formula; symmetry; system; functional; remark; substitution energy [eV]
Y3Ag3Ga8; C2/m; Zr at the Y position (17-fold site), 1 in 6; LDA; doubtful: it includes the strain energy of another functional's geometry; 1.16